DFT results

| Formula | Symmetry | System | Theory | Remark | Result |
|---|---|---|---|---|---|
| low-cristobalite SiO2(101) (single-silanol coverage: 4.9 nm⁻²) | - | band of the skeletal bend at CH bonded to two C and Ir (mixed with the antisymmetric Ir-C stretch of CH bonded to two C and Ir; skeletal bend at Ir bonded to four C and O; the 4th highest in wavenumber of 4 such; one mode per cell) at the reacting site after the step O-H* + Ir(MeCp)(chd) → O-Ir(chd)* + MeCpH (chd = 1,3-cyclohexadiene), 1.6 nm² supercell | rev-vdW-DF2 | such values missed their lab check in r2SCAN+rVV10; the product may have lower forms | harmonic vibrational wavenumber ν̃ 434 cm-1 |
| Mo(110) with no preadsorbed species | - | band of the wag of NH2 bonded to two Mo (mixed with the twist of NH2 bonded to two Mo; the higher in wavenumber of 2 such; one mode per cell) at the reacting site after the step N2H4 → NH2* + NH2* (N2H4 dissociates at its N-N bond), 1.1 nm² supercell | rev-vdW-DF2 | such values missed their lab check in r2SCAN+rVV10; the product may have lower forms | harmonic vibrational wavenumber ν̃ 743 cm-1 |
| Ir(111), with a quarter layer of O in fcc hollows (2×2) | - | band of the rock of CH3 bonded to Pt (mixed with the bend of CH bonded to two C and Pt; 6 modes per cell) at the reacting site after the step Pt(MeCp)Me3 → C9H15Pt* + H* (Pt(MeCp)Me3 dissociates at a C-H bond of the ring's methyl), 1.0 nm² supercell | GGA-PBEsol | such values missed their lab check in r2SCAN+rVV10; the product may have lower forms | intensity-weighted band centre (harmonic) 841 cm-1 |
| hydroxylated monoclinic HfO2(001), with 7.6 bridging OH per nm² | - | band of the bend of OH bonded to two Hf (the 3rd highest in wavenumber of 3 such; 3 modes per cell) at the reacting site before the step O-H* + MoO2Cl2 → O-MoO2Cl* + HCl, 1.1 nm² cell | r2SCAN+rVV10 | such values missed their lab check in r2SCAN+rVV10; less sure, as it couples to atoms that were held | intensity-weighted band centre (harmonic) 633 cm-1 |
| MgO | - | substitutional B on the Mg site next to substitutional N on the O site, charge -2, C4v symmetry, local vibrational mode: the only one, mainly a stretch of B-N | HSE06 at r2SCAN's lattice | its lab check passed, but had no case like this | ω_harm 1455 cm-1 |
| a-InGaZnO4 with 6.9 surface OH sites per nm² | - | band of the symmetric Zr-O stretch of OH bonded to In and Zr (one mode per cell) at the reacting site after the step O-ZrCl3* + H2O → O-ZrCl2(OH)* + HCl (earlier: ZrCl4 binds at O-H and loses Cl as HCl), 1.2 nm² supercell | r2SCAN+rVV10 | such values missed their lab check in r2SCAN+rVV10; one small patch, and a learned potential made the glass; other bonds also changed, which the equation doesn't show; the product may have lower forms; less sure, as it couples to atoms that were held | harmonic vibrational wavenumber ν̃ 548 cm-1; harmonic frequency with H replaced by D 529 cm-1 |
| 2H-WS2 | P63/mmc | C on S's site next to C on S's site, 2H polytype, at the measured lattice, charge 0, D3h symmetry, local vibrational mode: the 3rd highest of 5, shared by the defect's C and C, 2-fold degenerate | GGA-PBEsol | - | ω_harm 666 cm-1 |
| GaN | - | substitutional B on the Ga site next to substitutional Sc on the Ga site, charge 0, Cs symmetry, local vibrational mode: the 6th highest of 6, mainly a stretch of N-B, in a phonon gap | r²SCAN | its lab check passed, but had no case like this | ω_harm 443 cm-1; ω_harm (defect B: ¹¹B → ¹⁰B) 453 cm-1 |
| β-Si3N4(0001) (NH2: 6.0 nm⁻², NH: 6.0 nm⁻²) | - | band of the rock of NH2 bonded to Si (2 modes per cell) at the reacting site after the step N-H* + Mo(NtBu)2(NMe2)2 → N-Mo(NtBu)2(NMe2)* + HNMe2, 1.5 nm² supercell | r2SCAN+rVV10 | such values missed their lab check in r2SCAN+rVV10; the product may have lower forms | intensity-weighted band centre (harmonic) 906 cm-1 |
| zinc-blende InP | F-43m | O on P's site next to Si on In's site, charge +2, Cs symmetry, local vibrational mode: the highest of 7 found about its light atoms, mainly a stretch of Si-O | r²SCAN | the defect has a further local mode, which wasn't calculated | ω_harm 867 cm-1; harmonic wavenumber for a supercell of 64 lattice sites with single-k-point sampling 866 cm-1; harmonic wavenumber after ¹⁶O → ¹⁸O isotopic substitution of the defect's oxygen 836 cm-1; harmonic frequency with the defect's ²⁸Si replaced by ³⁰Si 856 cm-1 |
| Si(110) with adsorbed H covering the rest of the surface | - | band of the Si-H stretch of SiH bonded to three Si (4 modes per cell) beside the reacting site before the step BCl3(g) → BCl2* + Cl* (at two bonded surface atoms (bare Si and bare Si)), 1.3 nm² supercell | rev-vdW-DF2 | - | intensity-weighted band centre (harmonic) 2069 cm-1 |
| hydroxylated m-ZrO2(001) with 7.5 bridging OH/nm² | - | band of the bend of OH bonded to two Zr (the highest in wavenumber of 4 such; 3 modes per cell) at the reacting site before the step O-H* + SiMe3(NMe2) → O-SiMe3* + HNMe2, 1.1 nm² supercell | GGA-PBEsol | such values missed their lab check in r2SCAN+rVV10 | intensity-weighted band centre (harmonic) 1041 cm-1 |
| GaP | - | substitutional Mg on the Ga site next to a H interstitial, charge 0, Cs symmetry, local vibrational mode: the highest of 6, mainly a stretch of P-H | r²SCAN | the cell may be too small; rough, as the stretch pulls hard on its neighbours | ω_harm 2527 cm-1; harmonic wavenumber for a supercell of 64 lattice sites with single-k-point sampling 2443 cm-1; harmonic wavenumber with deuterium substituted for the hydrogen atom of the defect 1810 cm-1 |
| cassiterite (O2Sn) | - | substitutional N on the O site next to substitutional N on the O site, charge -1, Cs but nearly C2h symmetry, local vibrational mode: the highest of 2, mainly a stretch of Sn-N | PBEsol at r2SCAN's lattice | its lab check passed, but had no case like this | ω_harm 788 cm-1 |
| Ru(0001) with 0.25 ML of O in hcp hollows, (2×2) | - | band of the antisymmetric Ru-O stretch of O bonded to Al and three Ru (one mode per cell) at the reacting site after the step AlMe3 → AlMe2* + Me*, 1.0 nm² supercell | r2SCAN+rVV10 | such values missed their lab check in r2SCAN+rVV10; the product may have lower forms | harmonic vibrational wavenumber ν̃ 331 cm-1; harmonic frequency with H replaced by D 329 cm-1 |
| OH/H-terminated GaAs(110) (one OH on each surface Ga, one H on each surface As) | - | band of the antisymmetric Si-C stretch of CH3 bonded to Si (mixed with the rock of CH3 bonded to Si; 2 modes per cell) at the reacting site after the step O-H* + SiMe3(NMe2) → O-SiMe3* + HNMe2, 1.4 nm² supercell | rev-vdW-DF2 | the product may have lower forms | intensity-weighted band centre (harmonic) 663 cm-1 |
| zincblende ZnS(110) surface with one H2S adsorbed per surface Zn atom and 1/3 of the molecules dissociated to SH + H | - | band of the S-H stretch of hydrogen-bonded SH2 bonded to Zn (the higher in wavenumber of 2 such; one mode per cell), 1.2 nm² supercell | r2SCAN+rVV10 | - | harmonic vibrational wavenumber ν̃ 2259 cm-1; harmonic frequency with H replaced by D 1624 cm-1 |
| clean Si0.25Ge0.75(001)-(2×1) surface | - | band of the twist of SiH2 bonded to C and Si (mixed with the bend of SiH bonded to two Ge and Si; rock of CH3 bonded to Si; one mode per cell) at the reacting site after the step SiH3CH3(g) → SiH2CH3* + H* (at the two atoms of one dimer (bare Si and bare Si)), 2.5 nm² supercell | r2SCAN+rVV10 | the product may have lower forms | harmonic vibrational wavenumber ν̃ 611 cm-1 |
| bare Rh(111) | - | band of the bend of CH bonded to two C and Co (mixed with the C-C stretch of CH bonded to two C and Co; the highest in wavenumber of 6 such; 2 modes per cell) at the reacting site after the step CoCp(CO)2 → Co(C5H5)(CO)* + CO*, 1.0 nm² cell | rev-vdW-DF2 | such values missed their lab check in r2SCAN+rVV10; the product may have lower forms | intensity-weighted band centre (harmonic) 1402 cm-1 |
| otherwise H-covered Ge(110) | - | band of the Ge-H stretch of GeH bonded to three Ge (one mode per cell) beside the reacting site before the step PH3(g) → PH2* + H* (at two bonded surface atoms (bare Ge and bare Ge)), 1.4 nm² cell | rev-vdW-DF2 | - | harmonic vibrational wavenumber ν̃ 1924 cm-1 |
| α-Al2O3 | - | substitutional C on the Al site next to substitutional Ga on the Al site, charge +3, C1 symmetry, local vibrational mode: the 3rd highest of 3, mostly of atoms other than the defect's C | PBEsol at r2SCAN's lattice | its lab check passed, but had no case like this | ω_harm 1038 cm-1 |
| 4H-SiC(0001) surface with each topmost Si atom terminated by one H | - | band of the rock of CH3 bonded to N (mixed with the antisymmetric N-C stretch of CH3 bonded to N; the 2nd highest in wavenumber of 3 such; 4 modes per cell) at the reacting site after the step Si-H* + Hf(NMe2)4 → Si-Hf(NMe2)3* + HNMe2, 1.0 nm² supercell | GGA-PBEsol | the product may have lower forms | intensity-weighted band centre (harmonic) 1107 cm-1 |
| hexagonal La2O3 | P-3m1 | H interstitial next to an O interstitial, charge -1, at a 6-fold site of O, C2h symmetry, local vibrational mode: the 2nd highest of 5, an asymmetric O-H-O stretch | HSE06 at r2SCAN's lattice | the structure may be metastable in r2SCAN | harmonic wavenumber for a supercell of 70 lattice sites with single-k-point sampling 1289 cm-1 |